GaN (gallium(III) nitride), defect pair of a calcium dopant on a gallium site and the nitrogen vacancy (Ca_Ga–V_N), charge 0, atom: Ga with 3 N at 1.92 to 1.96 Å, 1.9 Å from the defect
functional: r²SCAN
remark: the vacancy's electrons may be shared out unevenly
ground-state q_Bader(Ga): 1.14 e
defect-induced change in the Bader charge on gallium: -0.47 e

clean β-Ga2O3(010) slab, Ga atom (in C2H6Ga; bonded to 2 C, and to 2 O of the surface) of reacted GaMe3 (split into C2H6Ga (on O) and CH3 (on Ga)), coverage 0.73 per nm²
functional: r2SCAN on r2SCAN+rVV10 geometries
remark: the surface is metastable, as it has a lower form; other products may be lower
ground-state partial charge on Ga from Bader analysis: 1.49 e
Bader charge on core-ionised Ga, counting the hole's positive charge: 1.82 e
ΔN_Bader of the adsorbate (core-hole state minus ground state, overestimates charge transfer): 0.25

substitutional gallium on an tungsten site in a-W39Si23N38, mean over sites
functional: r²SCAN
remark: a learned potential made the glass
Bader charge of Ga: 0.52 e
VB(Ga): 13.2 Å³
μ(Ga): 0 Bohr magnetons
shortest Ga–X distance (X = any atom): 2.06 angstrom